Computed values

compound & symmetry & method & mixing enthalpy with respect to Pm Ga3AlN4 and Pm Ga3AlAs4 [meV/atom] \\
\hline
Ga3AlAs2N2 & Pm & PET-OMAD-S (machine-learned potential) & 206.3 \\